{"formula": "LuRhIn", "sg": "Pnma", "case": "r2SCAN structure, axes b < a < c", "xc": "r2SCAN", "ρλ along the a axis at constant λ [×10⁻¹⁶ Ω m²]": 18.0, "ρ₀λ product along b (constant mean free path approximation) [×10⁻¹⁶ Ω m²]": 11.2, "ρλ along the c axis at constant λ [×10⁻¹⁶ Ω m²]": 38.1, "resistivity scaling figure of merit ρλ (constant-λ approximation, from orientation-averaged σ) [×10⁻¹⁶ Ω m²]": 17.6}
{"formula": "gas-phase dissociative electron attachment e⁻ + InMe(SMe) → InMe + SMe⁻", "xc": "PBE0-D3(BJ)//ωB97X-D3(BJ)", "remark": "not checked against measurements", "thermodynamic threshold (T = 0 K) [eV]": -0.07}
{"formula": "Zr–N bond breaking by HF(aq) aided by H3O⁺(aq) at an oxidized zirconium nitride surface (cluster model: Zr(OH)3-NHZr(OH)3)", "case": "3 further explicit waters, etchant at 1 mol/L, its parts already together, a path on which the metal first binds the new group", "xc": "LC-ωPBE-D3(BJ)/SMD//B3LYP-D4", "remark": "this method missed its lab check; the change with temperature is unreliable; rough, as its top isn't a saddle; the metal has fewer neighbors than in many solids, so may react far more easily than its film; the metal may hold too few waters; ωB97M-V's barriers on metals are below measured ones; forms with a further bridge, which can be much lower, were left out", "common logarithm of the transition-state theory (TST) rate per bond per second with 1 molar pre-associated etchant at 80 °C": 4.2}
{"formula": "CO2 adsorbed on Ge(100)-(2×1), with one Cl on each dimer atom", "case": "coverage 0.78 per nm², intact", "xc": "HSE06-D3//r2SCAN+rVV10", "remark": "not checked against measurements", "binding energy to the surface (negative if bound) [eV]": -0.24}
{"formula": "β-Si3N4(0001) with 6.0 surface NH2 and 6.0 surface NH species per square nanometre", "case": "reaction N-H* + Ti(NMe2)4 → N-Ti(NMe2)3* + HNMe2 (first ligand exchange), 1.50 nm² cell", "xc": "r2SCAN+rVV10", "remark": "not checked against measurements", "E_ads of the unreacted molecule (negative = bound) [eV]": -0.87, "reaction energy from separated reactants to separated products [eV]": -0.29, "best-site reaction energy including product desorption, from separated reactants to separated products (best of the sites found) [eV]": -0.36, "product-complex energy relative to the separated reactants (products adsorbed, not yet desorbed) [eV]": -0.13}
{"formula": "dissociative electron attachment to gas-phase RuH(CO)3 yielding H⁻ and Ru(CO)3", "xc": "B2GP-PLYP-D3(BJ)//ωB97X-D3(BJ)", "remark": "not checked against measurements", "thermodynamic threshold (T = 0 K) [eV]": 1.81}
{"formula": "SiH3(NMe2) adsorbed on chlorinated monoclinic HfO2(-111), with 2.3 terminal Cl and 6.9 bridging Cl per nm²", "case": "coverage 0.76 per nm², intact", "xc": "r2SCAN+rVV10", "net Bader charge of the adsorbate [e]": 0.02, "vacuum level shift ΔE_vac due to adsorption [eV]": -0.14}
{"formula": "ZrCp(NMe2)3 adsorbed on 4H-SiC(0001), with one OH on each top Si atom", "case": "coverage 1.02 per nm², intact", "xc": "r2SCAN+rVV10", "remark": "an idealized termination", "distortion energy of the surface on adsorption [eV]": 0.06, "adsorbate distortion energy [eV]": 0.20, "adsorbate-slab interaction energy, excluding deformation energies [eV]": -1.03, "non-local dispersion part of the adsorption energy [eV]": -0.72}
{"formula": "bare InP(110)", "case": "reaction SiH4(g) → SiH3* + H* (dissociative adsorption; SiH3 goes to the P atom and H to the In atom) at two bonded surface atoms (bare In and bare P), 1.47 nm² cell", "xc": "r2SCAN+rVV10", "remark": "its k-points omit Γ, so the gap may be too wide", "highest occupied level of the slab relative to the vacuum level before the reaction [eV]": -5.61, "E_LUMO of the slab vs. vacuum (before the step) [eV]": -3.66}
{"formula": "amorphous InGaZnO4", "case": "In atom (with a share of the trapped electrons; neighbours O at 2.16, 2.21, 2.32 and 2.33 Å; nearest metal Zn at 2.73 Å; 1.9 Å from the defect) at an O vacancy (charge 0; the missing O was bonded to 2 In, 1 Ga and 1 Zn; nearest metals In at 1.9 Å, Zn at 2.0 Å, Ga at 2.0 Å, In at 2.1 Å and Zn at 3.3 Å)", "xc": "HSE06 on r2SCAN geometries", "remark": "such values missed their lab check, which had only other elements; a learned potential made the glass; the sign means little, as η is near 1", "¹¹⁵In nuclear quadrupole coupling constant (C_Q) [MHz]": 222, "EFG asymmetry parameter η": 0.86}
{"formula": "gas-phase ion-pair formation e⁻ + CoCl2(PMe3) → CoCl2⁻ + PMe3⁺ + e⁻", "xc": "ωB97M-V//ωB97X-D3(BJ)", "remark": "not checked against measurements", "thermodynamic threshold (T = 0 K) [eV]": 6.55}
{"formula": "amorphous oxide of In and Zn in the atomic ratio 1:2", "case": "Zn atom (bonded to 4 O; 3.46 Å from the defect) at interstitial H (charge +1; as a hydroxyl; nearest metals Zn at 2.3 Å, Zn at 2.4 Å, In at 2.4 Å, Zn at 2.4 Å and In at 2.8 Å)", "xc": "HSE06 on r2SCAN geometries", "remark": "such values missed their lab check; a learned potential made the glass", "nuclear quadrupole coupling constant C_Q of ⁶⁷Zn [MHz]": 33.6}
{"formula": "wurtzite GaN", "sg": "P63mc", "case": "Ge on N's site, charge +1, spin 1, about C3v symmetry, nucleus: Ge with 4 Ga at 2.26 to 2.35 Å, part of the defect and with the most spin", "xc": "HSE06", "C_Q(⁷³Ge) [MHz]": 128, "EFG asymmetry parameter η": 0.00, "∫(ρ↑ − ρ↓) dV over the atom's Voronoi cell [electrons]": 0.819, "l = 0 projected spin population in the atom's PAW sphere [electrons]": 0.009, "N_p↑ − N_p↓ in the atom's PAW sphere [electrons]": 0.548, "d-orbital spin population in the atom's PAW sphere [electrons]": 0.004}
{"formula": "a 7-layer stack of MoS2 in AbA BcB CaC AbA BcB CaC AbA stacking", "case": "sites lettered from the bottom, anions in capitals", "xc": "r2SCAN+rVV10", "lattice constant a (taken from the isolated layer and kept fixed) [Å]": 3.171, "electrostatic potential difference (vacuum above minus vacuum below) [mV]": -336.8, "out-of-plane dipole moment per unit area P_2D (positive upward) [pC/m]": -2.982}
{"formula": "electron-impact cracking of SiF3(OH) gas to SiF2(OH)⁺ + F + 2e⁻", "xc": "PBE0-D3(BJ)//ωB97X-D3(BJ)", "remark": "not checked against measurements", "thermodynamic threshold (T = 0 K) [eV]": 15.10}
{"formula": "amorphous 4:1:1 indium-gallium-zinc oxide", "case": "Ga atom (bonded to 4 O at 1.81 to 1.89 Å), defect-free, quenched sample 2", "xc": "HSE06 on r2SCAN geometries", "remark": "such values missed their lab check; a learned potential made the glass", "NQCC C_Q for Ga-71 [MHz]": -13.4}